Computed values

Within DFT-r2SCAN, an O vacancy defect neighboring a Zr-for-Hf substitution in monoclinic hafnia [P2₁/c] (on O bonded to 3 Hf at 2.08 Å on average, magnetization 0 μB per cell at charge +2 and 1 μB per cell at charge +1) (remark: the host also self-traps holes; such energies were too low in their lab check) is found to have a vertical emission energy for recombination of a valence band hole with the defect in charge state +1 of 1.63 eV and an E_abs for hole photoemission to the valence band from q = +2 (vertical) of 3.90 eV. An Au substitutional neighboring an Al substitutional in silicon (Si) (spin magnetic moments of 2 and 1 μB in charge states 0 and -1, respectively) was studied in HISS (remark: the spin is unsure; such values missed their lab check), where its vertical emission energy for recombination of a conduction band electron with the defect in charge state 0 equals 0.52 eV, its vertical electron photoionization energy of the defect in charge state -1 equals 0.85 eV, its vertical emission energy for recombination of a valence band hole with the defect in charge state -1 equals 0.57 eV and its E_abs for hole photoemission to the valence band from q = 0 (vertical) equals 0.90 eV. Within DD-r2SCAN, an Ag-for-Si substitution in β-silicon nitride [P6₃/m] (spin magnetic moments of 1 and 0 μB in charge states -2 and -3, respectively) (remark: such values missed their lab check) is found to have a vertical emission energy for recombination of a conduction band electron with the defect in charge state -2 of 2.55 eV, a vertical electron photoionization energy of the defect in charge state -3 of 3.90 eV, a vertical emission energy for recombination of a valence band hole with the defect in charge state -3 of 3.05 eV and an E_abs for hole photoemission to the valence band from q = -2 (vertical) of 4.40 eV. A Co-for-Ga substitution in gallium nitride (GaN) (spin magnetic moments of 4 and 3 μB in charge states 0 and -1, respectively) was studied in HISS (remark: such values missed their lab check), where its vertical emission energy for recombination of a conduction band electron with the defect in charge state 0 equals 1.98 eV, its vertical electron photoionization energy of the defect in charge state -1 equals 3.13 eV, its vertical emission energy for recombination of a valence band hole with the defect in charge state -1 equals 0.93 eV and its E_abs for hole photoemission to the valence band from q = 0 (vertical) equals 2.08 eV. A Se-for-O substitution in α-quartz silica (total magnetic moment 2 μB for q = +2 and 1 μB for q = +1, metastable configuration at q = +2) was studied in DFT-r2SCAN (remark: such energies were too low in their lab check), where its vertical emission energy for recombination of a conduction band electron with the defect in charge state +2 equals 4.73 eV and its E_abs for hole photoemission to the valence band from q = +2 (vertical) equals 1.87 eV. Within DFT-HSE06, the Rh interstitial in alpha-aluminum oxide [R3̄c] (total magnetic moment 0 μB for q = +3 and 1 μB for q = +2, metastable configuration at q = +3) (remark: such energies were too low in their lab check) is found to have a vertical emission energy for recombination of a conduction band electron with the defect in charge state +3 of 3.16 eV, a vertical electron photoionization energy of the defect in charge state +2 of 6.49 eV, a vertical emission energy for recombination of a valence band hole with the defect in charge state +2 of 1.63 eV and an E_abs for hole photoemission to the valence band from q = +3 (vertical) of 4.96 eV. A Ru-for-Zr substitution in monoclinic zirconium dioxide [P2₁/c] (spin magnetic moments of 2 and 3 μB in charge states +2 and +1, respectively) was studied in HISS (remark: the spin is unsure; a lower electronic state was found; such values missed their lab check), where its vertical emission energy for recombination of a conduction band electron with the defect in charge state +2 equals 3.82 eV. Within DFT-HSE06, an O-for-C substitution in 4H-silicon carbide [P6₃mc] (C k-site, spin moment 1 μB at q = +1, 0 μB at q = 0, not the ground-state structure at q = +1 but a metastable one) (remark: such energies were too low in their lab check) is found to have a vertical emission energy for recombination of a conduction band electron with the defect in charge state +1 of 0.39 eV, a vertical electron photoionization energy of the defect in charge state 0 of 2.31 eV, a vertical emission energy for recombination of a valence band hole with the defect in charge state 0 of 0.83 eV and an E_abs for hole photoemission to the valence band from q = +1 (vertical) of 2.75 eV. Within HISS, a P-for-O substitution in IGZO (InGaZnO₄) [P2/m] (cation-ordered cell, O site with 3 In + 1 Zn neighbours and average bond length 2.12 Å, M = 1 μB at charge +6, M = 0 μB at charge +5) (remark: it has rearranged away from the named sites; one charge is never the lowest (negative U); an unsure charge correction; such values missed their lab check) is found to have a vertical emission energy for recombination of a conduction band electron with the defect in charge state +6 of 1.94 eV and an E_abs for hole photoemission to the valence band from q = +6 (vertical) of 2.10 eV. The N interstitial in monoclinic gallium(III) oxide (total magnetic moment 0 μB for q = +3 and 1 μB for q = +2, metastable configuration at q = +3) was studied in DD-r2SCAN (remark: the same atoms are lower as another defect; the host also self-traps holes; such values missed their lab check), where its vertical emission energy for recombination of a valence band hole with the defect in charge state +2 equals 0.11 eV and its E_abs for hole photoemission to the valence band from q = +3 (vertical) equals 3.49 eV.